We ran scalar-relativistic r2SCAN on the isolated neutral Rb–I diatomic system (lowest-energy spin-unrestricted solution found) and found that its expectation value of S² (0.3 Å apart) is 2.02, its expectation value of S² (0.35 Å apart) is 2.01, its expectation value of S² (0.4 Å apart) is 0.00, its expectation value of S² (0.45 Å apart) is 2.00, its expectation value of S² (0.5 Å apart) is 12.01 and its expectation value of S² (0.6 Å apart) is 2.01.

We ran scalar-relativistic r2SCAN on the isolated neutral Co–Xe diatomic system (lowest-energy spin-unrestricted solution found) and found that its expectation value of S² (1.3 Å apart) is 0.75, its expectation value of S² (1.4 Å apart) is 0.75, its expectation value of S² (1.5 Å apart) is 0.75, its expectation value of S² (1.6 Å apart) is 0.76, its expectation value of S² (1.8 Å apart) is 0.81 and its expectation value of S² (2 Å apart) is 1.19.

When the isolated neutral Cu–I diatomic system (lowest-energy spin-unrestricted solution found) is calculated with scalar-relativistic r2SCAN, the expectation value of S² (2.2 Å apart) is 0.00.

When an isolated pair of neutral Mn and La atoms (lowest electronic state found, spin-unrestricted) is calculated with scalar-relativistic r2SCAN, the expectation value of S² (0.3 Å apart) is 2.01, the expectation value of S² (0.35 Å apart) is 2.00, the expectation value of S² (0.4 Å apart) is 1.00, the expectation value of S² (0.45 Å apart) is 1.00, the expectation value of S² (0.5 Å apart) is 2.01 and the expectation value of S² (0.6 Å apart) is 2.01.

When the isolated neutral P–Mo diatomic system (lowest-energy spin-unrestricted solution found) is calculated with scalar-relativistic r2SCAN, the expectation value of S² (0.2 Å apart) is 3.75, the expectation value of S² (0.25 Å apart) is 3.75, the expectation value of S² (0.3 Å apart) is 3.75, the expectation value of S² (0.35 Å apart) is 3.75, the expectation value of S² (0.4 Å apart) is 0.75 and the expectation value of S² (0.45 Å apart) is 0.75.

When the isolated neutral Be–Ag diatomic system (lowest-energy spin-unrestricted solution found) is calculated with scalar-relativistic r2SCAN, the expectation value of S² (1.5 Å apart) is 0.77, the expectation value of S² (1.6 Å apart) is 0.77, the expectation value of S² (1.8 Å apart) is 0.77 and the expectation value of S² (2 Å apart) is 0.77.

We ran scalar-relativistic r2SCAN on the isolated neutral Be–F diatomic system (lowest-energy spin-unrestricted solution found) and found that its expectation value of S² (0.6 Å apart) is 0.75, its expectation value of S² (0.7 Å apart) is 0.75, its expectation value of S² (0.8 Å apart) is 0.75, its expectation value of S² (0.9 Å apart) is 0.75, its expectation value of S² (1 Å apart) is 0.75 and its expectation value of S² (1.1 Å apart) is 0.75.

We ran scalar-relativistic r2SCAN on an isolated pair of neutral Li and Y atoms (lowest electronic state found, spin-unrestricted) and found that its expectation value of S² (1.4 Å apart) is 2.09, its expectation value of S² (1.5 Å apart) is 2.10, its expectation value of S² (1.6 Å apart) is 2.12, its expectation value of S² (1.8 Å apart) is 2.17, its expectation value of S² (2 Å apart) is 2.23 and its expectation value of S² (2.2 Å apart) is 2.27.

We ran scalar-relativistic r2SCAN on the isolated neutral Ca–Sr diatomic system (lowest-energy spin-unrestricted solution found) and found that its expectation value of S² (3.25 Å apart) is 1.17, its expectation value of S² (3.5 Å apart) is 1.18, its expectation value of S² (3.75 Å apart) is 0.07 and its expectation value of S² (4 Å apart) is 0.00.

When an isolated pair of neutral He and Bi atoms (lowest electronic state found, spin-unrestricted) is calculated with scalar-relativistic r2SCAN, the expectation value of S² (0.8 Å apart) is 0.75, the expectation value of S² (0.9 Å apart) is 0.75, the expectation value of S² (1 Å apart) is 0.75, the expectation value of S² (1.1 Å apart) is 0.75, the expectation value of S² (1.2 Å apart) is 0.75 and the expectation value of S² (1.3 Å apart) is 0.75.

When the isolated neutral Ne–Ru diatomic system (lowest-energy spin-unrestricted solution found) is calculated with scalar-relativistic r2SCAN, the expectation value of S² (1.8 Å apart) is 6.00, the expectation value of S² (2 Å apart) is 6.00, the expectation value of S² (2.2 Å apart) is 6.00, the expectation value of S² (2.4 Å apart) is 6.00, the expectation value of S² (2.6 Å apart) is 6.00 and the expectation value of S² (2.8 Å apart) is 6.00.

We ran scalar-relativistic r2SCAN on the Sb + Sb system (two neutral atoms in free space) (lowest-energy spin-unrestricted solution found) and found that its expectation value of S² (1.4 Å apart) is 0.00, its expectation value of S² (1.5 Å apart) is 0.00, its expectation value of S² (1.6 Å apart) is 0.00, its expectation value of S² (1.8 Å apart) is 0.00, its expectation value of S² (2 Å apart) is 0.00 and its expectation value of S² (2.2 Å apart) is 0.00.

When the Ru + Ru system (two neutral atoms in free space) (lowest-energy spin-unrestricted solution found) is calculated with scalar-relativistic r2SCAN, the expectation value of S² (1.3 Å apart) is 0.20, the expectation value of S² (1.4 Å apart) is 0.08, the expectation value of S² (1.5 Å apart) is 0.00, the expectation value of S² (1.6 Å apart) is 0.00, the expectation value of S² (1.8 Å apart) is 0.00 and the expectation value of S² (2 Å apart) is 6.04.

When the isolated neutral B–Mg diatomic system (lowest-energy spin-unrestricted solution found) is calculated with scalar-relativistic r2SCAN, the expectation value of S² (0.07 Å apart) is 0.76, the expectation value of S² (0.1 Å apart) is 0.76, the expectation value of S² (0.125 Å apart) is 0.76, the expectation value of S² (0.15 Å apart) is 0.76, the expectation value of S² (0.2 Å apart) is 0.77 and the expectation value of S² (0.25 Å apart) is 3.76.

We ran scalar-relativistic r2SCAN on the isolated neutral P–Hf diatomic system (lowest-energy spin-unrestricted solution found) and found that its expectation value of S² (0.25 Å apart) is 0.77, its expectation value of S² (0.3 Å apart) is 0.77, its expectation value of S² (0.35 Å apart) is 0.76, its expectation value of S² (0.4 Å apart) is 0.75, its expectation value of S² (0.45 Å apart) is 0.75 and its expectation value of S² (0.5 Å apart) is 0.75.

When the isolated neutral Be–In diatomic system (lowest-energy spin-unrestricted solution found) is calculated with scalar-relativistic r2SCAN, the expectation value of S² (0.125 Å apart) is 0.76, the expectation value of S² (0.15 Å apart) is 0.76, the expectation value of S² (0.2 Å apart) is 0.76, the expectation value of S² (0.25 Å apart) is 0.76, the expectation value of S² (0.3 Å apart) is 0.76 and the expectation value of S² (0.35 Å apart) is 0.76.